According to PET-OMat-S+D3(BJ) (machine-learned potential), Mg$_{2}$Al$_{2}$S$_{2}$Se$_{3}$ (space group No. 164) has an elastic constant C$_{44}$ of 13.47 GPa and a ν$_{H}$ of 0.264.